{"formula": "Bi8Ti4O21", "sg": "C2", "xc": "r²SCAN", "volume [Å³/atom]": 13.3}
{"formula": "orthorhombic Ba5Si6", "sg": "Cmmm", "xc": "r²SCAN", "volume [Å³/atom]": 29.7}
{"formula": "orthorhombic Ba2ScP2", "sg": "Ibam", "xc": "r²SCAN+rVV10", "volume [Å³/atom]": 30.1}
{"formula": "triclinic BaBeNpN3", "sg": "P-1", "xc": "r²SCAN", "volume [Å³/atom]": 15.9}
{"formula": "trigonal ZrTiCSb", "sg": "P-3m1", "xc": "r²SCAN", "volume [Å³/atom]": 16.5}
{"formula": "BaZnSn4", "sg": "Cmcm", "xc": "r²SCAN", "volume [Å³/atom]": 29.8}
{"formula": "rhombohedral CaPdZnGa", "sg": "R3m", "xc": "r²SCAN", "volume [Å³/atom]": 20.7}
{"formula": "Rb3LaF7", "sg": "Cm", "xc": "r²SCAN", "volume [Å³/atom]": 21.5}
{"formula": "monoclinic Sm(OH)2F", "sg": "P21/m", "xc": "r²SCAN", "volume [Å³/atom]": 10.2}
{"formula": "tetragonal WAl", "sg": "P4/nmm", "xc": "r²SCAN", "volume [Å³/atom]": 15.3}
{"formula": "tetragonal MgCu2Zn4", "sg": "I4/mmm", "xc": "r²SCAN", "volume [Å³/atom]": 14.2}
{"formula": "orthorhombic VMn3Ru4", "sg": "Pmmm", "xc": "r²SCAN", "volume [Å³/atom]": 13.4}
{"formula": "monoclinic Sr2FeF7", "sg": "P21/c", "xc": "r²SCAN+U", "volume [Å³/atom]": 13.2}
{"formula": "monoclinic BaBi(CO3)2", "sg": "C2/c", "xc": "r²SCAN", "volume [Å³/atom]": 15.0}
{"formula": "tetragonal Ni9AlGe2", "sg": "P4/mmm", "xc": "r²SCAN", "volume [Å³/atom]": 11.0}
{"formula": "tetragonal FeNiP", "sg": "P4/nmm", "xc": "r²SCAN", "volume [Å³/atom]": 11.4}
{"formula": "monoclinic RbLiCaI4", "sg": "P21/m", "xc": "r²SCAN+rVV10", "volume [Å³/atom]": 38.4}
{"formula": "orthorhombic CsCmNb2O7", "sg": "Pmc21", "xc": "r²SCAN", "volume [Å³/atom]": 15.3}
{"formula": "Pt5Cu3", "sg": "Cmmm", "xc": "r²SCAN", "volume [Å³/atom]": 14.0}
{"formula": "tetragonal Pd5GaSi", "sg": "P4/mmm", "xc": "r²SCAN", "volume [Å³/atom]": 14.9}
{"formula": "K3PuBr6", "sg": "R-3", "xc": "r²SCAN+U", "volume [Å³/atom]": 40.6}
{"formula": "monoclinic RbHBrCl", "sg": "Cm", "xc": "r²SCAN+rVV10", "volume [Å³/atom]": 32.1}
{"formula": "orthorhombic AcTeCl", "sg": "Pnma", "xc": "r²SCAN+rVV10", "volume [Å³/atom]": 30.7}
{"formula": "monoclinic Rb3BO3", "sg": "P21/c", "xc": "r²SCAN", "volume [Å³/atom]": 19.2}